A (010) slab of KLi2Sb (potassium lithium antimonide) (#59) (14.0 Å thick layer) was studied in HISS+SOC, where its theoretical minimum direct energy gap equals 1.689 eV.
A nanosheet of GeI4Pb (#12) (4L) was studied in HISS+SOC, where its theoretical minimum direct energy gap equals 2.507 eV.
Within HSE06+D3(BJ), AsCuO2 (#2) is found to have a theoretical minimum direct energy gap of 2.595 eV and a hole eff. mass (directional harmonic avg.) of 0.990 m_0.
Within hybrid DFT (HSE06), a (110) slab of WTiO4 (tungsten titanium oxide) (#26) (3.6 Å thick layer) is found to have a theoretical minimum direct energy gap of 1.476 eV.
Cu2SSeTeZr (#12) was studied in HSEsol, where its theoretical minimum direct energy gap equals 1.118 eV.
Within DFT (r2SCAN), a (11-20) slab of InGaF6 (indium gallium fluoride) (#148) (5.2 Å thick layer) is found to have a theoretical minimum direct energy gap of 4.675 eV.
antifluorite Li2S (110) (#225) (12.0 Å thick layer) was studied in HSE06@PBE, where its theoretical minimum direct energy gap equals 4.511 eV.
The (010) surface of Cs2PdTe2 (Immm) (16.4 Å film) was studied in mTASK, where its theoretical minimum direct energy gap equals 1.454 eV.
NaTaBr6 (sodium tantalum bromide) (#12) was studied in HISS+SOC, where its theoretical minimum direct energy gap equals 3.339 eV.
SrSnS2 (strontium tin sulfide) (#11) was studied in HISS, where its theoretical minimum direct energy gap equals 0.857 eV.
Cd3Mg2S4Te (#160) was studied in mBEEF, where its theoretical minimum direct energy gap equals 1.112 eV.
Within DFT (r2SCAN), CdMgSTe (#160) is found to have a theoretical minimum direct energy gap of 0.836 eV.
Bi2S2Te (#160) was studied in GW (G₀W₀@r²SCAN), where its theoretical minimum direct energy gap equals 1.232 eV.
A (11-20) slab of RbHgBiBr6 (rubidium mercury bismuth bromide) (#149) (3.7 Å thick layer) was studied in HSEsol, where its theoretical minimum direct energy gap equals 3.701 eV.
Within HSEsol+SOC, BiNa3Sb2Sr3 (#189) is found to have a theoretical minimum direct energy gap of 0.848 eV.
Within HISS, a (110) slab of Pb3SnSe4 (lead tin selenide) (#123) (15.1 Å thick layer) is found to have a theoretical minimum direct energy gap of 0.829 eV.